First-principles data

[r²SCAN+rVV10] W(CO)6(ads) on surface-fluorinated wurtzite-structure ZnO(10-10) with 11.9 F per 100 Å², coverage 0.75 per nm², intact (remark: not checked against measurements; the surface is metastable, as it has a lower form): adsorption energy E_ads (negative = exothermic) = -0.76 eV
[transition-state theory on r²SCAN+rVV10] clean Ru(0001), reaction Hf(OiPr)4 → C12H27HfO4* + H* (by C-H scission; Hf(OiPr)4 = tetraisopropoxohafnium) at a full inhibitor layer of (dimethylamino)trimethylsilane (bound by SiMe3(NMe2) → SiC5H14N* + ½ H2; 1.9 per nm²), less one molecule per cell,, 1.57 nm² cell, gas at 10 Pa (remark: not checked against measurements; assumes that the H is carried off; with estimated vibrations): log₁₀ of the net reaction rate per surface site (s⁻¹) at 150 °C, side reactions ignored = 2.6, log₁₀ of the net reaction rate per surface site (s⁻¹) at 250 °C, side reactions ignored = 3.9, log₁₀ of the net reaction rate per surface site (s⁻¹) at 350 °C, side reactions ignored = 4.0